mBEEF run on tetragonal Nd1 Pt2 Si2 in I4/mmm, tetragonal finished: net magnetic moment μ = 0.70 Bohr magnetons per atom
SCAN run on trigonal Br6 Cs2 Mo1 in P-3m1, trigonal finished: net magnetic moment μ = 0.22 Bohr magnetons per atom
r2SCAN meta-GGA run on Ta4MoWFe2 in P4/mmm, 1 + 1 superlattice finished: net magnetic moment μ = 0.24 Bohr magnetons per atom
r2SCAN meta-GGA run on orthorhombic La1 Mn1 Rh2 Y1 in Pmmm, orthorhombic, superlattice, 1/1 stacking finished: net magnetic moment μ = 0.84 Bohr magnetons per atom
DFT (PBEsol) run on tetragonal Al2 Fe6 N1 in P4/mmm, tetragonal finished: net magnetic moment μ = 0.96 Bohr magnetons per atom
r2SCAN meta-GGA run on tetragonal Co2 Ta1 Ti1 in P4/mmm, tetragonal, superlattice, 1/1 stacking finished: net magnetic moment μ = 0.71 Bohr magnetons per atom
PBEsol+SOC run on orthorhombic O8 Si2 Ti1 W1 in Imm2, orthorhombic, superlattice, 1/1 stacking finished: net magnetic moment μ = 0.03 Bohr magnetons per atom
HLE17 run on orthorhombic Co2 Mg1 Ni2 Zr1 in Imm2, orthorhombic, superlattice, 1/1 stacking finished: net magnetic moment μ = 0.34 Bohr magnetons per atom
HSE06 hybrid DFT run on tetragonal Mg1 Mn1 Se2 in P4/nmm, tetragonal, superlattice, 4/4 stacking (remark: not the ground state) finished: net magnetic moment μ = 1.25 Bohr magnetons per atom
DFT-LDA run on Nd2InAl in P4/mmm finished: net magnetic moment μ = 1.77 Bohr magnetons per atom
r2SCAN meta-GGA run on tetragonal Co1 Cr2 Fe4 Ru1 in P-4m2, tetragonal, superlattice, 1/1 stacking (remark: doubtful) finished: net magnetic moment μ = 0.86 Bohr magnetons per atom
MS1 run on NbAlCo4 in Pmma, 2 + 2 superlattice finished: net magnetic moment μ = 0.65 Bohr magnetons per atom
HISS run on tetragonal As1 Gd2 O8 V1 in I-4m2, tetragonal, superlattice, 1/1 stacking finished: net magnetic moment μ = 1.17 Bohr magnetons per atom
DFT (PBEsol) run on trigonal Cd1 Mn1 Se2 in P-3m1, trigonal, superlattice, 3/3 stacking (remark: not the ground state) finished: net magnetic moment μ = 1.07 Bohr magnetons per atom
PBEsol+U run on zircon-type GdAsO4 finished: net magnetic moment μ = 1.17 Bohr magnetons per atom
BEEF-vdW run on CdI2-type VTe2 finished: net magnetic moment μ = 0.39 Bohr magnetons per atom